crystal; space group; system; method; remark; result
alpha-Al₂O₃; R3̄c; Y_Al-Hᵢ complex, charge +1, atom: Al with 6 O at 1.78 to 2.19 Å, 2.1 Å from the defect; r2SCAN ΔSCF; such values missed their lab check, which had only other elements; "Al 2p core-electron binding energy shift (ΔCEBE) relative to the pristine lattice 0.59 eV; initial-state component of the aluminum 2p XPS chemical shift, referenced to the defect-free host 0.60 eV; final-state contribution to the Al 2p core-level shift relative to the perfect crystal -0.01 eV"
cubic Y₂O₃; -; Al_Y-Hf_Y complex, charge -1, on the Y site with 6 O at 2.25 to 2.33 Å and the Y site with 6 O at 2.28 Å, atom: Al with 2 O at 1.77 to 1.79 Å, part of the defect; PBEsol ΔSCF on r2SCAN geometries; such values missed their lab check, which had only other elements; Al 2p core-level binding energy shift relative to substitutional Al on the Y site in charge state 0 -1.14 eV
a-ZrO₂/a-Al₂O₃ stack; -; "Al atom (bonded to 4 O at 1.74 to 1.81 Å; 2.8 Å from the defect's centre; 1.7 Å into the amorphous Al2O3 from the interface) at an O vacancy (charge 0; 0.9 Å into the amorphous Al2O3 from the interface) in a stack"; r2SCAN ΔSCF on HSE06 geometries; "atoms' shifts narrowly missed their lab check; one small model of the interface; includes a wider rearrangement of the stack; the frozen core made Al's shifts 12% off in test molecules"; core-level shift (CLS) of Al 2p from its mean binding energy inside the pristine (defect-free) amorphous Al₂O₃ 0.13 eV
Al₂O₃-on-Al₀.₂₅Ga₀.₇₅N heterostructure with (0001) substrate orientation; -; "Al atom (bonded to 4 O at 1.86 to 2.08 Å; 1.6 Å from the defect's centre; 4.1 Å into the amorphous Al2O3 from the interface at the Ga face (0001) of Al0.25Ga0.75N) at an O vacancy (charge 0; 3.6 Å into the amorphous Al2O3 from the interface at the Ga face (0001) of Al0.25Ga0.75N) in a stack"; PBEsol ΔSCF on HSE06 geometries; "atoms' shifts narrowly missed their lab check; one small model of the interface; the glass has partly ordered; the frozen core made Al's shifts 12% off in test molecules"; "ΔE_B(Al 2p) relative to the same atom in the defect-free system -0.78 eV; initial-state component of the Al 2p CLS vs. the same atom in the defect-free cell -0.09 eV; core-hole screening contribution to the Al 2p shift with respect to the same atom in the absence of the defect -0.69 eV"